Calculations on Rh2ZnIn (P4/mmm) (+2% biaxial strain in the (110) plane) with PET-OMat-S (machine-learned potential) yield a lowest ω_opt(Γ) (< 0 if imaginary) of 103.5 1/cm.
Calculations on GeAsSe (No. 52) with r2SCAN+D3(BJ) yield a distance from selenium to the furthest atom in its first coordination sphere of 2.378 Å.